Computed values

surface reaction SiH2OC(CH3)(CHC(CH3)(O))_ads → acac_ads + SiH2_ads on Mo(111), acac: acetylacetonate / RPBE//rev-vdW-DF2 (remark: not checked against measurements) / reaction energy for separately adsorbed reactants and products: -0.46 eV
a-SiO2 (4.1 OH/nm²), reaction [C6H4N3]* + MoO2Cl2 → Cl* + [C6H4N3]MoO2Cl at a full inhibitor layer of benzotriazole (bound by benzotriazole + OH* → C6H4N3* + H2O; 2.1 per nm²), supercell area of 1.45 nm² / optB88-vdW//r2SCAN+rVV10 (remark: not checked against measurements; one patch of a glass that a learned potential made; the slab has a lower form) / reaction energy to the adsorbed products, relative to the separated reactants: -0.32 eV / reaction energy including product desorption, relative to the separated reactants: 0.79 eV
bond scission of adsorbed CH3NHCH that gives CH3NHC* and H* on nickel (111) / RPBE//rev-vdW-DF2 (remark: not checked against measurements) / reaction energy for separately adsorbed reactants and products: -0.79 eV
the reaction CH3C(C)CCH* → CH3CC* + CHC* on Ru(0001) / optB88-vdW//rev-vdW-DF2 (remark: not checked against measurements) / reaction energy for separately adsorbed reactants and products: 0.12 eV
bond scission of adsorbed CH3CH2C(O)CCHCHCH that gives CH3CH2C(O)CCHCHC* and H* on cobalt (0001) / rev-vdW-DF2 (remark: not checked against measurements) / reaction energy for separately adsorbed reactants and products: -0.10 eV
reaction Ti(N(CH3)2)* + H* → Ti* + HN(CH3)2* on Si-terminated C49-TiSi2(021) (axes a < c < b) / RPBE//rev-vdW-DF2 (remark: this method puts whole depositions too far uphill) / reaction energy for separately adsorbed reactants and products: 0.79 eV
elementary step *Al(acac)(CH3)2 → *Al(CH3)2 + *acac on CoAl(110) (Al/Co-terminated), acac: acetylacetonate / optB88-vdW//rev-vdW-DF2 (remark: this method puts whole depositions too far uphill) / reaction energy for separately adsorbed reactants and products: 0.70 eV
Ir(c-CH2CHCHCHCHCH)* → Ir* + c-CH2CHCHCHCHCH* on Ir(111) / RPBE//rev-vdW-DF2 (remark: this method puts whole depositions too far uphill) / reaction energy for separately adsorbed reactants and products: 0.91 eV
otherwise clean 2×1-reconstructed Si(001) with one C atom at the closest like top site that shares no bond with the site, reaction H* + H* → H2(g) (recombinative desorption) at neighbouring atoms of two dimers in one row (Si-H and Si-H), surface supercell of 2.36 nm² / r2SCAN+rVV10 (remark: not checked against measurements; a bare dimer is flat rather than buckled in some state; a state with two lone dangling bonds may have a lower, spin-polarized form) / reaction energy with products at infinite separation: 2.01 eV / pre-desorption reaction energy (to adsorbed products): 2.08 eV
Si(100)-(2×1), with one Cl on each dimer atom, reaction Cl* + Ge2H6 → H* + GeH2(GeH3)Cl, 1.18 nm² cell / HSE06-D3(BJ)//r2SCAN+rVV10 (remark: not checked against measurements) / reaction energy to the adsorbed products, relative to the separated reactants: 0.02 eV / reaction energy including product desorption, relative to the separated reactants: 0.25 eV / by-product desorption energy: 0.23 eV
reaction Mo(N(CH3)2)4* + H* → Mo(N(CH3)2)3* + HN(CH3)2* on Mo/N-terminated β-Mo2N(001) / rev-vdW-DF2 (remark: this method puts whole depositions too far uphill) / reaction energy for separately adsorbed reactants and products: -1.44 eV
amorphous Al2O3 with 7.2 OH per nm², reaction [C3H7O]* + MoO2Cl2 → Cl* + [C3H7O]MoO2Cl at a full inhibitor layer of isopropanol (bound by iPrOH + OH* → C3H7O* + H2O; 3.6 per nm²), less one molecule per cell,, 1.11 nm² cell / optB88-vdW//r2SCAN+rVV10 (remark: not checked against measurements; one patch of a glass that a learned potential made; the slab has a lower form) / reaction energy to the adsorbed products, relative to the separated reactants: -0.81 eV / reaction energy including product desorption, relative to the separated reactants: -0.02 eV
the reaction CH2NH2* → CH2NH* + H* on Rh(111) / optB88-vdW//rev-vdW-DF2 (remark: not checked against measurements) / reaction energy for separately adsorbed reactants and products: 0.13 eV
the reaction W(Cp)* → W(cyclo[CCHCHCHCH])* + H* on W(110) / r2SCAN+rVV10//rev-vdW-DF2 (remark: this method puts whole depositions too far uphill) / reaction energy for separately adsorbed reactants and products: -0.48 eV
a-HfO2 (6.7 OH/nm²), reaction O-H* + HfCl4 → O-HfCl3* + HCl at a full inhibitor layer of acetylacetone (enol) (bound by Hacac + OH* → C5H7O2* + H2O; 3.3 per nm²), supercell area of 1.19 nm² / rev-vdW-DF2//r2SCAN+rVV10 (remark: not checked against measurements; one patch of a glass that a learned potential made) / reaction energy to the adsorbed products, relative to the separated reactants: -0.21 eV / reaction energy including product desorption, relative to the separated reactants: 0.25 eV
CH3CH(CH)NCHCH* → CH3C(CH)NCHCH* + H* on the Ni/Si-terminated NiSi(010) surface (lattice parameters b < a < c) / rev-vdW-DF2 (remark: not checked against measurements) / reaction energy for separately adsorbed reactants and products: -0.16 eV
clean GaN(10-10) with one In atom substituted at the nearest same-type surface site not bonded to the reaction site, reaction NH3(g) → NH2* + H* (dissociative adsorption; NH2 goes to the Ga atom and H to the N atom) at two bonded surface atoms (bare Ga and bare N), surface supercell of 1.32 nm² / HSE06-D3(BJ)//r2SCAN+rVV10 (remark: not checked against measurements) / reaction energy ΔE, separated reactants → product: -2.60 eV
reaction CCCC* → CCC* + C* on the Si-terminated tetragonal WSi2(112) surface / rev-vdW-DF2 (remark: not checked against measurements; the surface itself rearranges) / reaction energy for separately adsorbed reactants and products: 0.29 eV
clean (111) surface of copper, reaction Hf(NEtMe)4 → C12H31HfN4* + H* (by C-H scission; Hf(NEtMe)4 = tetrakis(ethylmethylamido)hafnium) at a full inhibitor layer of acetylacetone (enol) (bound by Hacac → C5H7O2* + ½ H2; 2.7 per nm²), supercell area of 1.48 nm² / r2SCAN+rVV10 (remark: not checked against measurements; a product has no bond to the surface, and might desorb; the inhibitors move aside, over an unknown barrier) / reaction energy to the adsorbed products, relative to the separated reactants: 0.35 eV
H-covered Ge(110), reaction H(g) + H* → H2(g) (abstraction by a radical) at a surface Ge atom, 1.36 nm² cell / RPBE//r2SCAN+rVV10 (remark: not checked against measurements) / E_rxn (separated products vs. separated reactants): -1.64 eV / E(adsorbed products) − E(separated reactants), before desorption: -1.64 eV / product desorption energy: -0.01 eV
the reaction cyclo[CH(SiCl3)CHCHCHCH]* → (Cp)* + SiCl3* on Si-terminated IrSi(011) (axes b < a < c) / optB88-vdW//rev-vdW-DF2 (remark: not checked against measurements) / reaction energy for separately adsorbed reactants and products: -0.61 eV
amorphous TiO2 with 4.1 OH per nm², reaction Ru(EtCp)2 → Ru(EtCp)* + EtCp* (Ru(EtCp)2 = bis(ethylcyclopentadienyl)ruthenium), 1.46 nm² cell / r2SCAN+rVV10 (remark: not checked against measurements; one patch of a glass that a learned potential made) / energy change from isolated reactants to adsorbed products, surface annealed: 0.53 eV
the reaction SiCl3N(CH3)2* → N(CH3)2* + SiCl3* on Si-terminated PtSi(011) (axes b < a < c) / RPBE//rev-vdW-DF2 (remark: not checked against measurements) / reaction energy for separately adsorbed reactants and products: -1.39 eV
splitting of chemisorbed CH3CCH into adsorbed CH2CCH and a hydrogen adatom on Si-terminated TaSi2(10-12) / rev-vdW-DF2 (remark: not checked against measurements; the surface itself rearranges) / reaction energy for separately adsorbed reactants and products: 0.14 eV
TiN(111), with a full layer of O in the places of the next N, and H on one O in three, etch step *Ti + *OH + HCl(g) → *Ti-Cl + H2O(g) (HCl turning OH into H2O), 0.93 nm² cell / r2SCAN+rVV10 (remark: not checked against measurements; a surface atom is also pulled from its site) / reaction energy at infinite separation of both reactants and products: 2.18 eV / energy of the adsorbed products relative to the separated reactants, before desorption: 1.27 eV
N2(ads) → 2 N(ads) on mixed-terminated (Al/Sc) Al3Sc(111) / r2SCAN+rVV10//rev-vdW-DF2 (remark: not checked against measurements) / reaction energy for separately adsorbed reactants and products: -1.54 eV
the reaction H2* + F* → HF* + H* on Al/Ir-terminated IrAl(110) / r2SCAN+rVV10//rev-vdW-DF2 (remark: not checked against measurements) / reaction energy for separately adsorbed reactants and products: -0.40 eV
AlN (amorphous), reaction Al-N + NH3 → Al-NH2 + H-N of one molecule with one Al-N bond, lowest among the bonds of this kind examined / rev-vdW-DF2 on r2SCAN+rVV10 geometries (remark: the same calculation in r2SCAN+rVV10 missed its lab check on reaction energies; a learned potential made the glass; the search is unsure in glasses with a metal; the attacked bond doesn't fully break; includes a lasting rearrangement of the glass) / E(product) − E(empty glass) − E(free molecule): -0.23 eV
surface reaction SiH3Cl* → SiH2Cl* + H* on the Ni-terminated δ-Ni2Si(100) surface (axes b < a < c) / optB88-vdW//rev-vdW-DF2 (remark: not checked against measurements) / reaction energy for separately adsorbed reactants and products: -0.24 eV
reaction Al(CH3CH(CH2)CH3)3I* → Al(CH3CH(CH2)CH3)2I* + CH3CH(CH2)CH3* on Al-terminated θ-CuAl2(001) / optB88-vdW//rev-vdW-DF2 (remark: this method puts whole depositions too far uphill) / reaction energy for separately adsorbed reactants and products: -0.40 eV
hydroxylated m-ZrO2(-111) surface (4.5 bridging OH/nm²), reaction [C4H9S]* + MoCl5 → Cl* + [C4H9S]MoCl4 at a full inhibitor layer of butanethiol (bound by BuSH + OH* → C4H9S* + H2O; 3.0 per nm²), less one molecule per cell,, supercell area of 1.33 nm² / r2SCAN+rVV10 (remark: not checked against measurements) / reaction energy including product desorption, relative to the separated reactants: -0.34 eV
cleavage of bromine from surface-bound SiBr2I2, with SiBrI2 and Br both staying adsorbed, on tetragonal MoSi2(112) terminated by silicon / r2SCAN+rVV10//rev-vdW-DF2 (remark: not checked against measurements; an adsorbate has partly split) / reaction energy for separately adsorbed reactants and products: -0.73 eV